{"formula": "wurtzite GaN", "sg": "P63mc", "case": "interstitial H, charge 0, spin 1/2, about C3v symmetry, nucleus: Ga with 4 N at 1.95 to 1.98 Å and 1 H at 2.05 Å, 2.05 Å from the atom with the most spin, mean of 3 alike", "xc": "PBEsol on HSE06 geometries", "remark": "this charge is never the stable one", "quadrupole coupling eQVzz/h of ⁶⁹Ga [MHz]": 5.51, "net spin on the atom (in its Voronoi cell) [electrons]": 0.004}